Formula & System & Theory & Remark & C_Q (e²qQ/h) of ⁶⁷Zn [MHz] & Electric field gradient asymmetry parameter \\
\hline
glassy InGaZnO4 & Zn atom (with a share of the trapped electrons; neighbours O at 1.97, 2.04 and 2.12 Å; nearest metal Ga at 2.42 Å; 1.68 Å from the defect) at an O vacancy (charge 0; the missing O was bonded to 1 In, 1 Ga and 1 Zn; nearest metals Zn at 1.7 Å, Ga at 1.7 Å, In at 2.5 Å, Ga at 2.6 Å and In at 2.9 Å) & r2SCAN & such values missed their lab check; a learned potential made the glass; includes a lasting rearrangement of the glass & 17.0 & 0.42 \\